Simulation summary

Formula & Space group & Case & Theory & Remark & Result \\
\hline
Fe$_{7}$Pb & I4/mmm, no. 139 & - & PBEsol+DMFT & - & largest long-lived d-shell local moment in the paramagnetic state 2.379 μB; largest instantaneous d-electron local moment 2.624 μB \\
Ba$_{2}$Mn$_{2}$Rh$_{2}$As$_{3}$P & C2, no. 5 & - & PBEsol+DMFT & - & largest long-lived d-shell local moment in the paramagnetic state 1.325 μB; largest instantaneous d-electron local moment 2.403 μB; quasiparticle mass enhancement 1/Z 2.188 \\
Mn$_{2}$SbBi & R$\bar{3}$m, no. 166 & - & PBEsol+DMFT & - & largest long-lived d-shell local moment in the paramagnetic state 3.710 μB; largest instantaneous d-electron local moment 3.818 μB \\
Sc$_{5}$Co$_{4}$In & P4/mmm, no. 123 & - & PBEsol+DMFT & - & largest long-lived d-shell local moment in the paramagnetic state 0.318 μB; largest instantaneous d-electron local moment 1.442 μB; quasiparticle mass enhancement 1/Z 1.437 \\
Co$_{3}$Ni & P$\bar{6}$m2, no. 187 & pressurized to 4 GPa & PBEsol+DMFT & - & largest long-lived d-shell local moment in the paramagnetic state 0.717 μB; largest instantaneous d-electron local moment 1.592 μB; quasiparticle mass enhancement 1/Z 2.034 \\
Cr$_{2}$Pt$_{9}$Cu & P4/mmm, no. 123 & - & PBEsol+DMFT & - & largest long-lived d-shell local moment in the paramagnetic state 3.341 μB; largest instantaneous d-electron local moment 3.626 μB \\
La$_{2}$Co$_{2}$O$_{5}$ & Pbam, no. 55 & - & PBEsol+DMFT & - & largest long-lived d-shell local moment in the paramagnetic state 2.779 μB; largest instantaneous d-electron local moment 2.831 μB \\
KCr$_{2}$F$_{7}$ & Cmmm, no. 65 & - & PBEsol+DMFT & not the ground state & largest long-lived d-shell local moment in the paramagnetic state 2.933 μB; largest instantaneous d-electron local moment 3.012 μB \\
CrPt$_{4}$Au$_{3}$ & I4/mmm, no. 139 & - & PBEsol+DMFT & - & largest long-lived d-shell local moment in the paramagnetic state 3.653 μB; largest instantaneous d-electron local moment 3.860 μB \\
Co$_{2}$Fe$_{4}$Ni$_{3}$ & C2/m, no. 12 & - & PBEsol+DMFT & - & largest long-lived d-shell local moment in the paramagnetic state 1.750 μB; largest instantaneous d-electron local moment 2.357 μB \\
Ni$_{3}$Pt & P6$_{3}$/mmc, no. 194 & fixed Ni$_{3}$Fe cell & PBEsol+DMFT & - & largest long-lived d-shell local moment in the paramagnetic state 0.254 μB; largest instantaneous d-electron local moment 1.037 μB; quasiparticle mass enhancement 1/Z 1.762 \\
CoMnNbSi2 & I-4m2 & - & PBEsol+DMFT & not the ground state & largest long-lived d-shell local moment in the paramagnetic state 1.813 μB; largest instantaneous d-electron local moment 2.435 μB \\
Ag2MnGeSe4 & I-42m & - & PBEsol+DMFT & - & largest long-lived d-shell local moment in the paramagnetic state 4.802 μB; largest instantaneous d-electron local moment 4.823 μB \\
Ir4Pt6Ni2CuAu3 & P1 & on the lattice of Co4Pt6Ni2CuAu3 & PBEsol+DMFT & - & largest long-lived d-shell local moment in the paramagnetic state 0.174 μB; largest instantaneous d-electron local moment 1.040 μB; quasiparticle mass enhancement 1/Z 1.110 \\
CsVCl3 & P63/mmc & +0.5% biaxial strain in the (0001) plane & PBEsol+DMFT & - & largest long-lived d-shell local moment in the paramagnetic state 2.914 μB; largest instantaneous d-electron local moment 3.005 μB \\
Hf$_{3}$TiP$_{4}$ & P3m1, no. 156 & - & PBEsol+DMFT & - & largest long-lived d-shell local moment in the paramagnetic state 0.060 μB; largest instantaneous d-electron local moment 1.604 μB; quasiparticle mass enhancement 1/Z 1.065 \\